First-principles data

Task: estimate the r2SCAN+rVV10 on rescaled r2SCAN geometries result for phosphorus trapped by the ruthenium vacancy in Ru2Al3 in I4/mmm, #139 (4 Ru and 5 Al around P, one Al hop giving V_Al + Al_Ru, vacancy E_f included, P uptake from PH3 with H2 evolution, removed Ru relative to its elemental phase) (remark: not checked against measurements).
Answer: solution energy E_sol excluding zero-point energy 0.67 eV and E_sol incl. r2SCAN ZPE 0.49 eV

Q: What does optB86b-vdW on r2SCAN geometries give for a Hf atom occupying a W lattice site (HfW) in W2C in P-31m, #162 (chemical-potential range limited by precipitation of the pure elements or by vacancies forming spontaneously, without other compounds as competing phases) (remark: not checked against measurements)?
A: The dissolution energy of Hf from bulk Hf (W-rich) is -1.43 eV and the dissolution energy of Hf from bulk Hf (C-rich) is -1.51 eV.

Task: estimate the optB86b-vdW on r2SCAN geometries result for a Zn atom occupying a C lattice site (ZnC) in Ta2C in P-3m1, #164 (chemical-potential range limited by precipitation of the pure elements or by vacancies forming spontaneously, without other compounds as competing phases) (remark: not checked against measurements).
Answer: dissolution energy of Zn from bulk Zn (Ta-rich) 4.02 eV and dissolution energy of Zn from bulk Zn (C-rich) 6.01 eV

Q: What does optB86b-vdW on r2SCAN geometries give for an Os atom occupying a W lattice site (OsW) in WC in P-6m2, #187 (remark: not checked against measurements)?
A: The heat of solution of osmium (references: bulk Os and bulk W) is 1.10 eV.

Q: What does optB86b-vdW on r2SCAN geometries give for an Ag atom occupying a Si lattice site (AgSi) in NbSi2 in P6_222, #180 (chemical-potential range limited by precipitation of the pure elements or by vacancies forming spontaneously, without other compounds as competing phases) (remark: not checked against measurements)?
A: The dissolution energy of Ag from bulk Ag (Nb-rich) is 1.25 eV and the dissolution energy of Ag from bulk Ag (Si-rich) is 2.05 eV.

Q: What does r2SCAN meta-GGA give for interstitial B in Hf in P63/mmc (most stable site, B next to 6 Hf, B taken from B2H6 with release of H2) (remark: this method missed its lab check on heats of solution)?
A: The solution energy E_sol excluding zero-point energy is -0.53 eV and the dissolution energy including zero-point vibrational energy is -0.86 eV.

Q: What does PBEsol on r2SCAN geometries give for Mg in an interstitial position (Mg(i)) in Ti3SiC2 in P6_3/mmc, #194 (remark: not checked against measurements; a lower, disordered structure isn't counted; it pushes an atom of Si off its site)?
A: The solution energy of Mg relative to bulk Mg is 2.59 eV.

Task: estimate the RPBE on r2SCAN geometries result for K on Al's site in PtAl2 in Fm-3m (rich limits set by the pure elements or spontaneous vacancies, ignoring other compounds) (remark: not checked against measurements).
Answer: dissolution energy of K from bulk K (Pt-rich) 2.47 eV and dissolution energy of K from bulk K (Al-rich) 3.79 eV